Within WC, CaCuF6 [R-3] (+1.6% biaxial strain in the (0001) plane) is found to have a spin polarization near EF of 99.93 % and a largest atomic spin magnetic moment of 0.465 μ_B. VF2Cl2 [P2/c, No. 13] was studied in rVV10, where its spin polarization near EF equals 100 % and its largest atomic spin magnetic moment equals 0.837 μ_B. Ag3PdNi [P2/m] was studied in DFT-HSE06 (remark: doubtful), where its spin polarization near EF equals -7.50 % and its E_mix (ref. Pd4Ni and Ag4Ni, both R-3m) equals -4.790 meV/atom. Within SCAN, manganese diantimonide [I4/mcm, No. 140] (remark: doubtful) is found to have a spin polarization near EF of -24.50 %. VFeSb [P63/mmc, No. 194] (+3% uniaxial strain along [1-100], other dimensions held) was studied in DFT-PBEsol (remark: doubtful), where its spin polarization near EF equals 11.65 % and its largest atomic spin magnetic moment equals 0.388 μ_B. Mn2FePd [Pmm2, No. 25] (at 4 GPa) was studied in DFT-HSE06, where its spin polarization near EF equals 1.84 % and its largest atomic spin magnetic moment equals 4.210 μ_B. FeIr7 [Fm-3m, No. 225] (at 20 GPa) was studied in HISS (remark: not the ground state), where its spin polarization near EF equals -3.48 % and its largest atomic spin magnetic moment equals 3.746 μ_B. CoAg5 [Cmmm, No. 65] was studied in DFT-PBEsol (remark: not the ground state; doubtful), where its spin polarization near EF equals -63.12 %. MgNiPtZn [F-43m, No. 216] (on the lattice of MgIrPtZn) was studied in DFT-HSE06, where its spin polarization near EF equals 5.36 % and its largest atomic spin magnetic moment equals 0.803 μ_B. ScTiCo2 [Cmmm] was studied in DFT-PBEsol, where its spin polarization near EF equals 10.16 % and its largest atomic spin magnetic moment equals 0.589 μ_B. Within DFT-HSE06, TiV2CN2 [P3m1, No. 156] (on the lattice of TiW2CN2) is found to have a spin polarization near EF of -3.04 % and a largest atomic spin magnetic moment of 0.951 μ_B. Zr2Co2Au [Immm, No. 71] was studied in DFT-r2SCAN, where its spin polarization near EF equals -1.69 % and its largest atomic spin magnetic moment equals 0.950 μ_B. TiPdIn [Cmcm] was studied in DFT-PBEsol, where its spin polarization near EF equals -15.09 %, its G_VRH equals 38.72 GPa, its Hill Young's modulus EH equals 105.8 GPa, its direction-averaged Drude plasma frequency equals 2.679 eV, its direction-averaged resistivity scaling figure of merit (ρ0λ) equals 19.33 10⁻¹⁶ Ω m² and its Poisson's ratio (Voigt–Reuss–Hill average) equals 0.366. Within DFT-HSE06, MnGa2Sn6 [P-62m, No. 189] (remark: not the ground state; doubtful) is found to have a spin polarization near EF of -17.52 %. Sr3CeHg4 [Im-3m, No. 229] was studied in DFT-PBEsol, where its spin polarization near EF equals 51.07 %, its largest atomic spin magnetic moment equals 0.943 μ_B and its E_mix (ref. CeHg and SrHg, both Pm-3m) equals 13 meV/atom. Ru2Co3Ag [P4/mmm, No. 123] was studied in r²SCAN-L, where its spin polarization near EF equals -22.48 % and its largest atomic spin magnetic moment equals 1.563 μ_B. Within DFT (LDA), ScCo4Au [F-43m] is found to have a spin polarization near EF of -68.53 % and a largest atomic spin magnetic moment of 1.303 μ_B. antiperovskite Co3MgC was studied in DFT-HSE06 (remark: doubtful: the run may have ended in a false, metastable or unconverged electronic or spin state), where its spin polarization near EF equals -75.71 % and its largest atomic spin magnetic moment equals 1.901 μ_B. InMnSn [P4/nmm, No. 129] was studied in AM05 (remark: doubtful), where its spin polarization near EF equals -26.60 %. Ni2Pd7 [Fmmm, No. 69] was studied in DFT-PBEsol, where its spin polarization near EF equals -42.07 %, its G_VRH equals 69.27 GPa, its Hill Young's modulus EH equals 186.7 GPa, its frequency of the highest optical mode at Γ in the computed cell equals 232.2 cm-1, its Poisson's ratio (Voigt–Reuss–Hill average) equals 0.348 and its speed of sound (longitudinal, polycrystalline) equals 5.066 km/s. HfV2C [Cmmm, No. 65] (on the lattice of HfTi2C) was studied in MVS, where its spin polarization near EF equals 34.56 % and its largest atomic spin magnetic moment equals 0.434 μ_B. Within SCAN+rVV10, Tl2VF6 [Fm-3m, No. 225] (+1.6% uniaxial strain along [111]) is found to have a spin polarization near EF of 100 % and a largest atomic spin magnetic moment of 1.010 μ_B. NiPt3 [Pm-3m] (on the lattice of TaPt3) was studied in DFT (LDA) (remark: doubtful), where its spin polarization near EF equals -42.95 %. Within r²SCAN+rVV10, iron metagermanate [Pmma, No. 51] (on the lattice of CuGeO3) is found to have a spin polarization near EF of -88.98 % and a largest atomic spin magnetic moment of 3.509 μ_B. Within MS-PBEl, Mn2CoSn [F-43m, No. 216] (+1% biaxial strain in the (111) plane) (remark: doubtful: the run may have ended in a false, metastable or unconverged electronic or spin state) is found to have a spin polarization near EF of -36.90 % and a largest atomic spin magnetic moment of 3.732 μ_B. CaFeF6 [R-3, No. 148] was studied in DFT-PBEsol, where its spin polarization near EF equals 98.93 % and its largest atomic spin magnetic moment equals 3.167 μ_B. Within DFT-r2SCAN, K2TaRuO6 [Fm-3m, No. 225] is found to have a spin polarization near EF of 51.80 % and a largest atomic spin magnetic moment of 1.623 μ_B. Within DFT-r2SCAN, BaMoF6 [R-3, No. 148] is found to have a spin polarization near EF of 100 % and a largest atomic spin magnetic moment of 1.295 μ_B. EuSrSb2As2 [Pm, No. 6] was studied in LDA+U (remark: doubtful), where its spin polarization near EF equals 7.64 %. Within DFT-HSE06, Hf3V3C5N [P4/mmm, No. 123] (remark: doubtful) is found to have a spin polarization near EF of 47.96 %. Fe2Ga2S5 [P-3m1, No. 164] was studied in rVV10 (remark: not the ground state), where its spin polarization near EF equals -63.04 % and its largest atomic spin magnetic moment equals 3.201 μ_B. Within DFT (LDA), Au2CrO2 [P-3m1] (+1% biaxial strain in the (0001) plane) is found to have a spin polarization near EF of 87.56 % and a largest atomic spin magnetic moment of 2.524 μ_B.